First-principles data

Calculations on the reaction Ba(acac)* + F* → Ba vacancy + BaF(acac)(g) at a top Ba atom (originally bonded to 7 F) on BaF2(111) (1.48 nm² cell) with HSE06-D3(BJ)//r2SCAN+rVV10 (remark: not checked against measurements) yield an energy cost of releasing the etch product from the surface into the gas phase of 5.36 eV. Calculations on the H₂SO₄-promoted aqueous-phase hydrolysis of the Si-O linkage in the Si(OH)F₂-OSiH₃ cluster representing SiO₂ (3 more waters included explicitly, 1 mol dm⁻³ etchant with its components already associated, proceeds associatively) with r2SCAN-D4/SMD//B3LYP-D4 (remark: this method missed its lab check) yield a relative Gibbs energy of the post-reaction complex (25 °C, separated reactants as zero) of 29.2 kJ mol⁻¹. With PBE0-D3(BJ)/SMD//B3LYP-D4 with no outer waters, we obtain for the substitution step from [Zr(OH)₄(H₂O)₂] + NH₂OH to [Zr(NH₂O)(OH)₃(H₂O)₂] + H₂O in water (ligand, in any protonation state: hydroxylamine) (remark: not checked against measurements, and ωB97M-V/SMD's mean absolute error on binding constants is 8.1 log units) a decadic logarithm of K_eq at 25 °C of 2.0. With CCSD(T)//ωB97X-D3(BJ), we obtain for the gas-phase dissociative ionization e⁻ + EtCHO → CH2CH2CHO + H⁺ + 2 e⁻ (parent molecule: propanal) a thermodynamic energy threshold E_thr at 0 K of 17.92 eV. With transition-state theory on rev-vdW-DF2//r2SCAN+rVV10, we obtain for H2 adsorbed on a full inhibitor layer of chlorotrimethylsilane (bound by SiMe3Cl + H* → SiC3H9* + HCl; 2.7 per nm²) on amorphous Al2O3 with 7.2 OH per nm² (1.11 nm² cell, gas at 10 Pa) (remark: r2SCAN+rVV10 missed its lab check on layers' densities and losses; one patch of a glass that a learned potential made; the slab has a lower form) a log10 of the equilibrium site occupancy (fraction of sites) by the intact molecule at 250 °C, neglecting reactions of -8.9. With r2SCAN ΔSCF, we obtain for a Si atom (bonded to 2 O at 1.63 to 1.73 Å, 1 C at 1.74 Å and 1 N at 1.83 Å; bonded to the added C; 1.9 Å into the amorphous SiO2 from the electrode's outer plane) at C on O's site (2.7 Å into the amorphous SiO2 from the electrode's outer plane) in a stack of amorphous SiO2 between TiN(001) electrodes with 1.7 more O per nm² (remark: atoms' shifts narrowly missed their lab check; one small model of the interface; atoms move off their sites; the frozen core made Si's shifts 12% too large in test molecules) a ΔBE (Si 2p, same atom, with defect minus without) of -1.41 eV. Calculations on calcium- and hafnium-codoped wurtzite GaN, with 25% and 25% of cation sites occupied, respectively (cell and ions relaxed to zero stress, single Ga₂₄Ca₁₂Hf₁₂N₄₈ SQS cell) with r2SCAN+rVV10 yield a Bader charge of Ga (average) of 1.62 e, a Bader charge of Ca (average) of 1.45 e, a Bader charge of Hf (average) of 2.29 e and a Bader charge of N (average) of -1.75 e. With DFT (r2SCAN), we obtain for an O atom (bonded to 2 Ga and 1 Zn; 3.25 Å from the defect) at an O vacancy (charge 0; the missing O was bonded to 1 Ga and 3 Zn; nearest metals Ga at 1.6 Å, Zn at 1.8 Å, Zn at 2.5 Å, Zn at 2.7 Å and Ga at 3.6 Å) in amorphous GaZnO_x (Ga/Zn = 1/1) (remark: such values missed their lab check; a learned potential made the glass; the sign means little, as η is near 1) a ¹⁷O quadrupole coupling constant (C_Q) of -4.55 MHz and a quadrupolar asymmetry parameter η_Q of 0.93. Calculations on the first transition state (TS1) for breaking the Si-N bond of the Si3N4 model cluster Si(NHSiH₃)₂(NH₂)-NH₂ with HF₂⁻(aq) (3 further explicit waters, etchant at 1 mol/L, associative path; at this point: Si-F forms) with B3LYP-D4/C-PCM yield an internuclear distance of the scissile Si–N bond to the leaving group of 1.717 Å, a magnitude of the imaginary vibrational frequency of 86 cm⁻¹, a d(Si–F) of the forming bond of 2.440 Å and a ∠(incoming group···central atom–leaving group) of 79 °. Calculations on a pair made of a Ga substitutional and a Ga substitutional in Si-I (charge -1, spin 1/2, about D3d symmetry, nucleus: Si with 4 Si at 2.36 Å, 6.54 Å from the atom with the most spin, mean of 6 alike) with DD-PBE0 on HSE06 geometries (remark: the isotropic part lacks core polarization) yield an isotropic HFCC of ²⁹Si of -0.29 MHz and a b(²⁹Si) (A∥ = a + 2b) of -0.46 MHz. Calculations on a Zn substitutional on B in cubic BAs (charge -1, atom: As with 3 B at 2.05 Å and 1 Zn at 2.27 Å, 2.3 Å from the defect) with HSE06 ΔSCF on r2SCAN geometries (remark: such values missed their lab check) yield a change in arsenic 3d binding energy from its perfect-crystal value of -1.13 eV. With ωB97M-V//r2SCAN+rVV10, we obtain for Ta(NMe2)5 adsorbed on α-cristobalite SiO2(101) with 4.9 single silanols per nm² (coverage 0.61 per nm², intact) (remark: the same calculation in r2SCAN+rVV10 missed its lab check; at best metastable, as a reacted form is lower in r2SCAN+rVV10) a binding energy to the surface (negative if bound) of -0.95 eV. Calculations on 5-atom Ag nanocluster on adsorbate-free beta-Si₃N₄(0001) (putative global minimum, unreacted with the surface) with r2SCAN+rVV10 (remark: this method missed its lab check; the surface is metastable, as it has a lower form; the flat form isn't level) yield an E_b/n relative to isolated adatoms (positive = attractive) of 0.21 eV, a reaction energy for cluster(N) → cluster(N−1) + isolated adatom, all adsorbed of 0.36 eV, an excess energy per atom relative to the bulk metal of 0.45 eV, an E_b/n relative to isolated gas-phase atoms (positive = bound) of 2.72 eV and a fragmentation energy into adsorbed clusters of 3 and 2 atoms of 0.48 eV. Calculations on wurtzite-structure AlN with an overall cation-site Sc fraction of 41.7% and the dopants filling adjacent cation layers along c in turn (no applied stress, Al₂₈Sc₂₀N₄₈ supercell, polarity inversion in 48 f.u. via the lowest-energy unconstrained route found) with r2SCAN+rVV10 yield a volume per cation site (TS) of 23.15 Å³, a c/a at the transition state of 1.360 and a theoretical bandgap (at the transition state) of 2.90 eV. Calculations on the band of the torsion of OH bonded to Hf (mixed with the Hf-O stretch of OH bonded to Hf; one mode per cell) at the reacting site before the step OH* + aniline → NHPh* + H2O on (-111) facet of monoclinic HfO₂ hydroxylated to 2.3 terminal and 2.3 bridging OH sites per nm² (supercell cross-section 1.3 nm²) with r2SCAN+rVV10 yield a relative contribution of the named vibration to the band of 64 %. With DFT (r2SCAN), we obtain for an In atom (bonded to 7 O; to 6 O without the defect; 3.65 Å from the defect) at an O vacancy (charge 0; the missing O was bonded to 2 Ga and 1 Zn; nearest metals Ga at 1.4 Å, Zn at 1.4 Å, Ga at 2.1 Å, Zn at 3.5 Å and Zn at 3.6 Å) in amorphous InGaZnO₄ quenched at 3 K/ps (remark: such values missed their lab check, which had only other elements; a learned potential made the glass) a quadrupole coupling constant C_Q of ¹¹⁵In of -73 MHz and a quadrupolar asymmetry parameter η_Q of 0.56. With LAK on r2SCAN geometries, we obtain for an O atom (bonded to 1 In and 3 Zn; 2.15 Å from the defect) at an O vacancy (charge +2; the missing O was bonded to 1 In and 3 Zn; nearest metals In at 2.1 Å, Zn at 2.3 Å, Zn at 2.7 Å, Zn at 3.1 Å and Zn at 3.2 Å) in amorphous InZnO_x (In/Zn = 1/3) (remark: such values missed their lab check; a learned potential made the glass) a ¹⁷O quadrupole coupling constant (C_Q) of 3.25 MHz. Calculations on the reaction MoCl5 → MoCl4* + Cl* at a full inhibitor layer of acetylacetone (enol) (bound by Hacac + OH* → C5H7O2* + H2O; 2.8 per nm²) on wurtzite CoO(0001) with 5.7 bridging OH per nm² (a model of native cobalt oxide) (1.40 nm² slab cell, gas phase at 10 Pa) with transition-state theory on HSE06-D3(BJ)//r2SCAN+rVV10 (remark: not checked against measurements; a higher saddle may lie on the way; from a constrained structure, not a true saddle; its electronic state is in doubt; other bonds change too; with estimated vibrations) yield a log10 of the reverse rate constant in s⁻¹ at 400 °C of 11.1. With RPBE//rev-vdW-DF2, we obtain for RuCp2 adsorbed on Ru(0001) precovered with 3.8 NH per nm² (cell cross-section 1.59 nm^2) (remark: the same calculation in rev-vdW-DF2 missed its lab check on clean surfaces) a ΔE_ads (negative for stable adsorption) of 0.14 eV. Calculations on the reaction cyclo[CH(SiI2)CHCHCHCH]* → cyclo[CH(SiI)CHCHCHCH]* + I* on Si-terminated hexagonal MoSi2(10-11) with harmonic transition-state theory on r2SCAN+rVV10//rev-vdW-DF2 (remark: the same calculation in rev-vdW-DF2 missed its lab check on barriers; the surface itself rearranges; no saddle, as the path falls straight to the products) yield a log10(k_f/s⁻¹) at 200 °C of 6.9, a log10(k_f/s⁻¹) at 300 °C of 7.7, a log10(k_f/s⁻¹) at 400 °C of 8.2 and a log10(k_rev/s⁻¹) at 300 °C, per site at unit coverages of -2.4. With PBEsol (partly with r2SCAN force constants) + T-matrix and Boltzmann transport, we obtain for interstitial F in zinc-blende InAs (space group F-43m) (charge -1, no free-carrier scattering, 1e20 defects/cm³) (remark: the same calculation in r2SCAN missed its lab check on dopants that give free carriers; the defect's scattering is probably a little low; the host's gap nearly or wholly closes in this functional) a thermal conductivity (lattice part, 200 K) of 22.1 W m-1 K-1, a thermal conductivity (lattice part, 400 K) of 11.0 W m-1 K-1 and a thermal conductivity (lattice part, 600 K) of 7.06 W m-1 K-1. Calculations on the Langmuir–Hinshelwood step Al(N(CH₃)₂)* + H* → Al* + HN(CH₃)₂* on CoAl(110) (Al/Co termination) with rev-vdW-DF2 (remark: this method puts whole depositions too far uphill) yield an energy change of the surface reaction, each species adsorbed on its own of 0.98 eV. Calculations on an interstitial O2 molecule in amorphous In-Ga-Zn oxide (In:Ga:Zn = 2:1:2) (at a site beside a void where it rests at charge 0 as a triplet O2 molecule, with O bonded to no metal, and O bonded to Zn at 2.32 Å) with DD-PBE0 (remark: a learned potential made the glass; not checked against measurements, and a related check on crystals missed; one site in one model) yield a trap depth E_c − E_t (0/2-) of 0.99 eV. Calculations on the gas-phase ion-pair formation e⁻ + GaMe3(PH3) → GaMe2(PH3)⁺ + CH3⁻ + e⁻ with CCSD(T)//ωB97X-D3(BJ) (remark: not checked against measurements) yield a thermodynamic energy threshold E_thr at 0 K of 8.44 eV. With B2GP-PLYP-D3(BJ)//ωB97X-D3(BJ), we obtain for gaseous RhClBr (name: bromochlororhodium) (remark: not checked against measurements; a ground state's spin is unsure; spin-contaminated) an adiabatic ionization energy of 9.75 eV. With r2SCAN+rVV10, we obtain for methoxo(methyl)bis(methylcyclopentadienyl)hafnium adsorbed on a full inhibitor layer of aniline (bound by aniline → C6H6N* + ½ H2; 5.4 per nm²) on clean (111) surface of copper (simulation cell cross-section 1.48 nm²) (remark: not checked against measurements) an energy change on adsorption of the intact molecule (negative if bound) of -0.61 eV. With DFT (r2SCAN), we obtain for a Zn atom (bonded to 4 O; 3.61 Å from the defect) at an O vacancy holding one H (charge +1; as H on metal; the missing O was bonded to 4 Zn; nearest metals Zn at 2.0 Å, Zn at 2.1 Å, Zn at 2.2 Å, Zn at 2.6 Å and Zn at 3.6 Å) in amorphous In-Zn oxide (In:Zn = 1:5) (remark: not checked against measurements; a learned potential made the glass; includes a lasting rearrangement of the glass; without the cell's charged background, about 0.2 eV higher per unit of positive charge; with the core hole its sign may differ) a Zn 1s BE shift (initial state only) vs. mean Zn BE of the defect-free film of 0.21 eV and an initial-state ΔBE(Zn 1s) vs. the same atom without the defect of 0.06 eV. With harmonic transition-state theory on rev-vdW-DF2, we obtain for the reaction CH2C(C)CCH* → CH2CC* + CHC* on Ru/Si-terminated CsCl-type RuSi(110) (remark: this method missed its lab check on barriers) a log10(k_f/s⁻¹) at 200 °C of 1.4, a log10(k_f/s⁻¹) at 300 °C of 3.6, a log10(k_f/s⁻¹) at 400 °C of 5.2 and a log10(k_rev/s⁻¹) at 300 °C, per site at unit coverages of 3.2. With DFT (r2SCAN), we obtain for a Ga atom (bonded to 4 O; 3.35 Å from the defect) at interstitial H (charge -1; as H on metal; nearest metals In at 1.7 Å, Ga at 2.5 Å, Ga at 2.6 Å, Zn at 3.2 Å and Ga at 3.3 Å) in amorphous In-Ga-Zn oxide (In:Ga:Zn = 2:2:1) (remark: such values missed their lab check; a learned potential made the glass; usually not the lowest form at this charge; includes a lasting rearrangement of the glass) a C_Q(⁷¹Ga) of -14.6 MHz and a quadrupolar asymmetry parameter η_Q of 0.55. Calculations on one Sb atom on defect-free freestanding single-layer 1T-SnS₂ with RPBE on r2SCAN+rVV10 geometries (remark: the same calculation in r2SCAN+rVV10 missed its lab check; may not be converged) yield a −ΔE_ads at the most stable site, relative to the free atom of 0.51 eV and an energy at the penetration transition state, referenced to the free atom of 1.99 eV. Calculations on H_O in the W(110)/m-HfO₂(010)/W(110) stack (mixed Hf/W site (1 Hf, 2 W), 1.5 Å from the electrode's outermost plane at interface 1, 9.4×10¹³ cm⁻²) with DFT (r2SCAN) (remark: one site in one model; includes another atom's leaving its site; only its sign was checked against measurements) yield a ΔΦ_e, positive for increasing effective work function of -0.02 eV. With rev-vdW-DF2//r2SCAN+rVV10, we obtain for the reaction RuO4 → RuO3* + O* at a full inhibitor layer of 1,3-dimethylimidazol-2-ylidene (bound by IMe → C5H7N2* + ½ H2; 3.4 per nm²) on clean (100)-oriented TiN surface (simulation cell cross-section 1.78 nm²) (remark: not checked against measurements; from a constrained structure, not a true saddle; its electronic state is in doubt; other bonds change too) an energy of the transition state with respect to the separated reactants of -4.47 eV and a change in transition-state energy due to the inhibitor (inhibited − uninhibited, most favorable site on each) of 1.15 eV.